Computed values

compound; system; method; remark; result
amorphous In-Ga-Zn-O (In:Ga:Zn = 1:3:2); "In atom (bonded to 5 O; to 6 O without the defect; 2.04 Å from the defect) at an O vacancy (charge 0; the missing O was bonded to 2 In and 1 Ga; nearest metals In at 1.6 Å, Ga at 1.9 Å, In at 2.0 Å, Ga at 3.2 Å and Ga at 3.2 Å)"; LAK on r2SCAN geometries; "such values missed their lab check, which had only other elements; a learned potential made the glass; the sign means little, as η is near 1"; quadrupole coupling C_Q of ¹¹⁵In 142 MHz
melt-quenched amorphous InGaZnO4 (quench rate 3 K/ps); "In atom (bonded to 6 O; 2.84 Å from the defect) at interstitial H (charge -1; as H on metal; nearest metals In at 1.8 Å, Ga at 2.1 Å, Ga at 2.6 Å, Ga at 2.8 Å and Ga at 2.8 Å)"; DFT-r2SCAN; "such values missed their lab check, which had only other elements; a learned potential made the glass; usually not the lowest form at this charge; includes a lasting rearrangement of the glass"; "quadrupole coupling C_Q of ¹¹⁵In 210 MHz; field-gradient asymmetry η 0.86"
amorphous In-Ga-Zn-O (In:Ga:Zn = 4:1:1); "In atom (bonded to 6 O; 2.63 Å from the defect) at interstitial H (charge -1; as a hydroxyl; nearest metals Ga at 2.5 Å, In at 2.6 Å, In at 2.7 Å, Ga at 2.8 Å and In at 3.1 Å)"; LAK on r2SCAN geometries; "such values missed their lab check, which had only other elements; a learned potential made the glass; metals trap two of the electrons, and in HSE06 such forms are almost never as stable as charge +1; includes a lasting rearrangement of the glass"; quadrupole coupling C_Q of ¹¹⁵In 136 MHz
amorphous In2O3; In atom (bonded to 4 O at 2.04 to 2.14 Å), defect-free, quenched sample 3; DFT-r2SCAN; "such values missed their lab check, which had only other elements; a learned potential made the glass"; "quadrupole coupling C_Q of ¹¹⁵In -207 MHz; field-gradient asymmetry η 0.61"
amorphous In-Ga-Zn-O (In:Ga:Zn = 4:2:3); "In atom (bonded to 5 O; 2.49 Å from the defect) at an O vacancy (charge 0; the missing O was bonded to 2 In and 2 Ga; nearest metals Ga at 1.5 Å, Ga at 1.9 Å, In at 2.4 Å, In at 2.5 Å and Zn at 3.5 Å)"; LAK on r2SCAN geometries; "such values missed their lab check, which had only other elements; a learned potential made the glass; it may ionize in a larger cell; the sign means little, as η is near 1"; quadrupole coupling C_Q of ¹¹⁵In 99 MHz
amorphous In-Zn-O with In:Zn = 5:1; In atom (bonded to 5 O at 2.08 to 2.25 Å), quenched structure 1, no defects; LAK on r2SCAN geometries; "such values missed their lab check, which had only other elements; a learned potential made the glass; the sign means little, as η is near 1"; quadrupole coupling C_Q of ¹¹⁵In 132 MHz
amorphous In-Zn oxide (In:Zn = 1:1); "In atom (neighbours O at 2.11, 2.12, 2.14, 2.15 and 2.16 Å; nearest metal Zn at 3.19 Å; 2.42 Å from the defect) at interstitial H (charge +1; as a hydroxyl; nearest metals Zn at 2.2 Å, Zn at 2.3 Å, In at 2.4 Å, Zn at 2.8 Å and In at 2.9 Å)"; HSE06 on r2SCAN geometries; "such values missed their lab check, which had only other elements; a learned potential made the glass"; "quadrupole coupling C_Q of ¹¹⁵In 237 MHz; field-gradient asymmetry η 0.39"
amorphous In-Ga-Zn-O (In:Ga:Zn = 3:1:2); "In atom (bonded to 6 O; 3.63 Å from the defect) at an O vacancy (charge 0; the missing O was bonded to 3 In; nearest metals In at 1.3 Å, In at 1.9 Å, In at 2.6 Å, In at 3.6 Å and Zn at 3.8 Å)"; HSE06 on r2SCAN geometries; "such values missed their lab check, which had only other elements; a learned potential made the glass"; quadrupole coupling C_Q of ¹¹⁵In -228 MHz
amorphous In-Ga-Zn-O (In:Ga:Zn = 5:1:3); "In atom (with a share of the trapped electrons; neighbours O at 2.10, 2.11, 2.28 and 2.30 Å; nearest metal In at 2.80 Å; 2.7 Å from the defect) at interstitial H (charge -1; as a hydroxyl; nearest metals Ga at 2.4 Å, Ga at 2.6 Å, Zn at 2.6 Å, In at 2.7 Å and In at 2.8 Å)"; HSE06 on r2SCAN geometries; "such values missed their lab check, which had only other elements; a learned potential made the glass; it may ionize in a larger cell; metals trap two of the electrons, and in HSE06 such forms are almost never as stable as charge +1; includes a lasting rearrangement of the glass"; "quadrupole coupling C_Q of ¹¹⁵In 297 MHz; field-gradient asymmetry η 0.30"
amorphous In-Ga-Zn-O (In:Ga:Zn = 3:1:1); "In atom (bonded to 5 O; 3.78 Å from the defect) at an O vacancy holding two H (charge 0; as two H on metals; the missing O was bonded to 2 In and 2 Zn; nearest metals Zn at 1.9 Å, In at 2.2 Å, Zn at 2.5 Å, In at 2.5 Å and Zn at 3.0 Å)"; LAK on r2SCAN geometries; "such values missed their lab check, which had only other elements; a learned potential made the glass"; quadrupole coupling C_Q of ¹¹⁵In 288 MHz
amorphous In-Ga oxide (In:Ga = 1:1); "In atom (bonded to 6 O; 2.88 Å from the defect) at interstitial H (charge +1; as a hydroxyl; nearest metals In at 2.7 Å, In at 2.7 Å, Ga at 2.8 Å, In at 2.8 Å and In at 2.9 Å)"; DFT-r2SCAN; "such values missed their lab check, which had only other elements; a learned potential made the glass; includes a lasting rearrangement of the glass"; "quadrupole coupling C_Q of ¹¹⁵In -176 MHz; field-gradient asymmetry η 0.31"
amorphous In-Ga-Zn-O (In:Ga:Zn = 5:1:6); In atom (bonded to 5 O at 2.12 to 2.23 Å), quenched structure 4, no defects; r2SCAN with semicore states; "such values missed their lab check, which had only other elements; a learned potential made the glass"; quadrupole coupling C_Q of ¹¹⁵In -106 MHz